Calculated properties

r2SCAN+rVV10 run on MnHfF8 (space group C2/c) finished: largest local moment = 2.30 Bohr magnetons, μ_0M_s = 0.00 T, magnetic energy difference ΔE = E_other − EFM (lowest-energy other order) = -2 meV per magnetic atom
r2SCAN run on Sr6N3H2I (space group P-3m1) finished: enthalpy of formation = -0.93 eV atom⁻¹
r2SCAN run on NiBe2 (space group P6422) finished: V/N = 8.5 Å³/atom
PBE-1/2 run on BaAc2O4 (space group P63/mmc) finished: direct–fundamental gap difference E_dir − Eg from PBE-based DFT-1/2 = 0.28 eV
r2SCAN+U run on ScUO3 (space group Pnma) finished: net spin moment = 0.00 μB/atom
r2SCAN run on Na2FeIO6 (space group R-3) finished: largest local moment = 3.87 Bohr magnetons, μ_0M_s = 0.00 T, magnetic energy difference ΔE = E_other − EFM (lowest-energy other order) = -66 meV per magnetic atom
HSE06 run on Rb2Nb2O5S (space group P4mm) finished: theoretical bandgap = 2.41 eV
r2SCAN+rVV10 run on LiAl(PO4)(OH) (space group P-1) finished: ρ_calc = 3.05 g cm⁻³, decomposition energy ΔEd (compound minus competing phases) = -27 meV atom⁻¹, crystal binding energy relative to isolated atoms = 5.43 eV atom⁻¹ [experimental value: density 3 g/cm³ (montebrasite, calculated from X-ray cell)]
r2SCAN+U run on Bi2NiFeO6 (space group P4mm) finished: V/N = 12.6 Å³/atom
r2SCAN run on Sc4Hf3Os9 (space group Pm-3m) finished: largest local moment = 0.62 Bohr magnetons, μ_0M_s = 0.00 T, absolute spin polarisation at the Fermi level = 0.0 %, magnetic energy difference ΔE = E_other − EFM (lowest-energy other order) = -27 meV per magnetic atom
PBE run on CsCl-type ZrPt finished: enthalpy of formation = -0.92 eV atom⁻¹ [experimental value: ZrPt (Cmcm): formation enthalpy -190 kJ/mol, or -0.99 eV/atom]
HSE06 run on HfSeS (space group P-3m1) finished: theoretical bandgap = 1.43 eV